Simulation summary

When a c-ZrO2 (111) slab in vacuum (Fm-3m, 5 cation layers) (with 4 adsorbed H2O per face in a 45 Å² surface unit cell) is calculated with r2SCAN+rVV10 (remark: not checked against measurements; the film left that phase as it relaxed, and what it became depends on the search), the mean bond length of OH bound to 3 cations (at the surface) is 2.35 Å, the mean Bader charge of OH bound to 3 cations (at the surface) is -0.72 e, the mean bond length of H2O bound to 1 cation (at the surface) is 2.49 Å and the mean Bader charge of H2O bound to 1 cation (at the surface) is -0.02 e.

We ran r2SCAN+rVV10 on a free-standing (-101) slab of monoclinic (P21/c) Hf0.5Zr0.5O2 with 8 cation layers (Hf/Zr in alternate layers, double-sided adsorption, 3 HCl per side, cell area 35 Å²) (remark: not checked against measurements) and found that its mean bond length of OH bound to 3 cations (at the surface) is 2.29 Å, its mean Bader charge of OH bound to 3 cations (at the surface) is -0.71 e, its mean bond length of H2O bound to 1 cation (at the surface) is 2.19 Å and its mean Bader charge of H2O bound to 1 cation (at the surface) is -0.01 e.